Simulation summary

ZrMnIrSn (space group No. 216), on the lattice of TiMnIrSn by PBEsol (remark: doubtful) => K_0 303 GPa
AuCuSe (space group No. 63) by SOGGA11 => computed band gap 0.00 eV